DFT results

| formula | case | method | remark | result |
|---|---|---|---|---|
| underdense amorphous InGaZnO4 of density 5.53 g/cm³ | O atom (neighbours Ga at 1.86 Å (which has 4 O), Zn at 2.03 Å (4 O), In at 2.14 Å (5 O), In at 2.38 Å (5 O); 2.5 Å from the defect) at interstitial H (charge -1; as H on metal; nearest metals In at 1.8 Å, In at 2.0 Å, In at 3.3 Å, Zn at 3.4 Å and Ga at 3.4 Å) | HSE06 on r2SCAN geometries | such values missed their lab check; a learned potential made the glass; usually not the lowest form at this charge | oxygen-17 quadrupolar coupling C_Q 4.02 MHz; EFG asymmetry parameter η 0.24 |
| a-Ga2O3 | O atom (bonded to 3 Ga; 3.32 Å from the defect) at an O vacancy (charge +2; the missing O was bonded to 3 Ga; nearest metals Ga at 1.9 Å, Ga at 2.1 Å, Ga at 2.3 Å, Ga at 3.0 Å and Ga at 3.1 Å) | HSE06 on r2SCAN geometries | such values missed their lab check; a learned potential made the glass; includes a lasting rearrangement of the glass | oxygen-17 quadrupolar coupling C_Q 4.77 MHz |